Within r²SCAN, BaS (barium sulfide) [P63/mmc] is found to have a ρ of 4.25 g/cm3, a ΔE vs. competing phases of 12 meV/atom and a cohesion energy of 4.91 eV atom⁻¹. When BaS (Fm-3m) is measured, the cohesive energy is 218 kcal/mol. When BaS (cubic, Fm-3m) is measured, the density is 4.25 g/cm³ (298 K).

Within r²SCAN, Mn3V3O8 [P1] is found to have a ρ of 4.83 g/cm3, a ΔE vs. competing phases of 31 meV/atom and a cohesion energy of 5.66 eV atom⁻¹.

Within r2SCAN+D4, V2MoO8 [P-3m1] is found to have a ρ of 3.59 g/cm3.

NaGdGe38Se8S32 [P-1] was studied in r²SCAN, where its ρ equals 4.37 g/cm3, its ΔE vs. competing phases equals 139 meV/atom and its cohesion energy equals 3.58 eV atom⁻¹.

Pt10Au3Hg2B2 [P31m] was studied in LDA, where its ρ equals 19.63 g/cm3, its ΔE vs. competing phases equals 48 meV/atom and its density of states at the Fermi energy equals 0.48 per eV per atom.

Within r2SCAN+U, BeNiAl4O8 [P63mc] is found to have a ρ of 4.09 g/cm3 and a ΔE vs. competing phases of 3 meV/atom.

BaPdS2 [I41/amd] was studied in r2SCAN+rVV10, where its ρ equals 5.58 g/cm3, its ΔE vs. competing phases equals 91 meV/atom and its cohesion energy equals 4.56 eV atom⁻¹.

Ti4Os2O [Fd-3m] was studied in r²SCAN, where its ρ equals 10.00 g/cm3, its ΔE vs. competing phases equals 137 meV/atom, its cohesion energy equals 6.58 eV atom⁻¹ and its density of states at the Fermi energy equals 0.58 per eV per atom.

Within r²SCAN, Zn15PdTe15 [Pmm2] is found to have a ρ of 5.74 g/cm3, a ΔE vs. competing phases of 39 meV/atom and a cohesion energy of 2.47 eV atom⁻¹.

Within r2SCAN+rVV10, Tl6W2TeO18 [P321] is found to have a ρ of 9.35 g/cm3, a ΔE vs. competing phases of 45 meV/atom and a cohesion energy of 4.46 eV atom⁻¹.

NaYbAlH2F4 [P321] was studied in r²SCAN, where its ρ equals 4.35 g/cm3, its ΔE vs. competing phases equals 45 meV/atom and its cohesion energy equals 4.27 eV atom⁻¹.

Ti8O15 [C2/m] was studied in r²SCAN, where its ρ equals 3.70 g/cm3, its ΔE vs. competing phases equals 36 meV/atom and its cohesion energy equals 6.74 eV atom⁻¹.

Sr2Ir3O8 [C2/m] was studied in r2SCAN+rVV10, where its ρ equals 8.12 g/cm3, its ΔE vs. competing phases equals 56 meV/atom and its cohesion energy equals 5.44 eV atom⁻¹.

Within r²SCAN, MgSi5P2 [P-4m2] is found to have a ρ of 2.28 g/cm3, a ΔE vs. competing phases of 62 meV/atom and a cohesion energy of 4.18 eV atom⁻¹.

Within r²SCAN, KSr2Ir6Ge2Si2As2 [I4/mmm] is found to have a ρ of 9.72 g/cm3, a cohesion energy of 5.40 eV atom⁻¹ and a density of states at the Fermi energy of 0.272 per eV per atom.

Within r²SCAN, Mo2CoAl3 [P63/mmc] is found to have a ρ of 6.72 g/cm3, a ΔE vs. competing phases of 85 meV/atom, a cohesion energy of 4.77 eV atom⁻¹ and a density of states at the Fermi energy of 0.62 per eV per atom.

Li2BaCaAl2N4 [P21/c] was studied in r²SCAN, where its ρ equals 3.92 g/cm3, its ΔE vs. competing phases equals 73 meV/atom and its cohesion energy equals 4.44 eV atom⁻¹.

Ni25RhPt5AuGe30BAs [Pm] was studied in r²SCAN, where its ρ equals 9.35 g/cm3, its ΔE vs. competing phases equals 38 meV/atom, its cohesion energy equals 4.63 eV atom⁻¹ and its density of states at the Fermi energy equals 0.28 per eV per atom.

Within r2SCAN+U, Cu(NO3)2 (copper(II) nitrate) [I41/a] is found to have a ρ of 2.04 g/cm3 and a ΔE vs. competing phases of 30 meV/atom.

Sc2RhGa [Fm-3m] was studied in r²SCAN, where its ρ equals 6.17 g/cm3, its ΔE vs. competing phases equals 61 meV/atom, its cohesion energy equals 4.90 eV atom⁻¹ and its density of states at the Fermi energy equals 0.50 per eV per atom.

Within r²SCAN, CaNi2As2 [I4/mmm] is found to have a ρ of 6.25 g/cm3, a ΔE vs. competing phases of -20 meV/atom, a cohesion energy of 4.15 eV atom⁻¹ and a density of states at the Fermi energy of 0.46 per eV per atom.

Within r²SCAN, Sr6Mo5O20(AsO4) [P-1] is found to have a ρ of 4.64 g/cm3, a ΔE vs. competing phases of 34 meV/atom and a cohesion energy of 5.68 eV atom⁻¹.

Within r2SCAN+U+rVV10, Cu3Si4O10(OH)2 [P-1] is found to have a ρ of 3.69 g/cm3 and a ΔE vs. competing phases of 16 meV/atom.

Sc2CF2 [P-3m1] was studied in r²SCAN, where its ρ equals 3.71 g/cm3, its ΔE vs. competing phases equals -63 meV/atom and its cohesion energy equals 6.17 eV atom⁻¹.

Ba7Cd2Te8 [R-3m] was studied in r2SCAN+rVV10, where its ρ equals 5.23 g/cm3, its ΔE vs. competing phases equals 66 meV/atom and its cohesion energy equals 3.99 eV atom⁻¹.

CsBa11Th4Au24Zn8 [Cmmm] was studied in r²SCAN, where its ρ equals 9.99 g/cm3, its ΔE vs. competing phases equals 25 meV/atom, its cohesion energy equals 3.60 eV atom⁻¹ and its density of states at the Fermi energy equals 0.58 per eV per atom.

Within r2SCAN+U, Cu2Ti3O7 [P-1] is found to have a ρ of 4.30 g/cm3 and a ΔE vs. competing phases of 46 meV/atom.

Mg4TeSe3 [P-6m2] was studied in r²SCAN, where its ρ equals 4.36 g/cm3, its ΔE vs. competing phases equals 64 meV/atom and its cohesion energy equals 3.39 eV atom⁻¹.

Na2Zn2Al7P9 [Imm2] was studied in r2SCAN+rVV10, where its ρ equals 2.61 g/cm3, its ΔE vs. competing phases equals 38 meV/atom and its cohesion energy equals 3.84 eV atom⁻¹.

NaLaVO4 [P4/nmm] was studied in r²SCAN, where its ρ equals 5.14 g/cm3, its ΔE vs. competing phases equals 36 meV/atom and its cohesion energy equals 5.96 eV atom⁻¹.

Sr(NO3)2 (strontium nitrate) [Pa-3] was studied in r²SCAN, where its ρ equals 3.00 g/cm3, its ΔE vs. competing phases equals -355 meV/atom and its cohesion energy equals 4.33 eV atom⁻¹. As measured, it has a density of 2.986 g/cm³.

Pt7RhO15F [R3] was studied in B3LYP, where its ρ equals 11.73 g/cm3.